P1 Pb1 Sb1 Si1 (R3m) by rev-vdW-DF2 -> electron effective mass 0.31 m0
rhombohedral lanthanum iron oxide by DFT (PBE) (remark: doubtful) -> electron effective mass 1.64 m0